Computed values

triclinic ordered SnS$_{1.25}$Se$_{0.75}$ [P1], point defect I$_\text{Se}$ (site 1 of 3), 1 of 6 replaced
functional: MACE-MPA-0+D3(BJ) (machine-learned potential)
substitution energy: -0.30 eV

Sn2GeSi [P3m1], As substituting for Si (next to 4 Sn), 1 in 8
functional: SevenNet-l3i5 (machine-learned potential)
substitution energy: 0.00 eV

triclinic In$_4$Al$_2$As$_5$Sb [P1], point defect Sn$_\text{Al}$ (site 1 of 2), 1 of 4 replaced
functional: LDA
remark: doubtful: it includes the strain energy of another functional's geometry
substitution energy: 1.13 eV

cubic ordered InAs$_{0.75}$P$_{0.25}$ [P$\bar{4}$3m], point defect Si$_\text{P}$, 1 of 4 replaced
functional: LDA
remark: doubtful: it includes the strain energy of another functional's geometry
substitution energy: 1.37 eV

trigonal GaP [P3m1], point defect Si$_\text{Ga}$, +0.75% biaxial strain in the (0001) plane, 1/18 doping
functional: PET-OMat-S (machine-learned potential)
substitution energy: 0.72 eV

rhombohedral HfSiC$_2$ [R3m], point defect B$_\text{Si}$, 1 of 7 replaced
functional: revTPSS
remark: doubtful: it includes the strain energy of another functional's geometry
substitution energy: 3.53 eV

SiC [I4/mmm], B substituting for C, under +2% of biaxial strain in the (001) plane, 1 in 16
functional: LDA
substitution energy: 0.92 eV

B2 TiRu [Pm$\bar{3}$m], point defect Zr$_\text{Ti}$, 1 of 16 replaced
functional: GGA-PBE
remark: doubtful
substitution energy: 0.55 eV

HfZrS4 [P-3m1], P substituting for S (next to 3 Hf), under +1.5% of biaxial strain in the (0001) plane, 1 in 16
functional: GGA-PBE
remark: doubtful: it includes the strain energy of another functional's geometry
substitution energy: 2.70 eV

epsilon-GaTe [P-6m2], P substituting for Te (site 1 of 2), 1 in 16
functional: LDA
remark: doubtful: it includes the strain energy of another functional's geometry
substitution energy: 0.60 eV

hexagonal ordered W$_{0.75}$Mo$_{0.25}$Se$_2$ [P$\bar{6}$m2], point defect Cr$_\text{W}$ (site 2 of 2), 1 of 9 replaced
functional: rev-vdW-DF2
remark: doubtful
substitution energy: 0.33 eV

monoclinic SnPtTe$_4$ [P2/m], point defect Sb$_\text{Sn}$, 1 of 4 replaced
functional: PET-OMAD-S (machine-learned potential)
remark: doubtful: it includes the strain energy of another functional's geometry
substitution energy: 0.32 eV

Cu3Pt [Pm-3m], Ag substituting for Cu, 1 in 24
functional: MACE-MPA-0 (machine-learned potential)
substitution energy: 0.53 eV

cubic Pd [Fm$\bar{3}$m], point defect Zn$_\text{Pd}$, 1 of 27 replaced
functional: GGA-PBEsol
substitution energy: -1.52 eV

trigonal ordered Cd$_{0.5}$Zn$_{0.5}$O [P3m1], point defect N$_\text{O}$ (next to 4 Zn), 1 of 16 replaced
functional: PBEsol+D3
remark: doubtful: it includes the strain energy of another functional's geometry
substitution energy: 4.23 eV

GaAlAs2 [P1], Si substituting for As (site 4 of 4), 1 in 16
functional: r²SCAN
substitution energy: 2.08 eV